Calculated properties

crystal	space group	functional	theoretical VBM–CBM gap [eV]
Ca2Co2CuO5	Amm2, no. 38	DFT (PBEsol)	0.00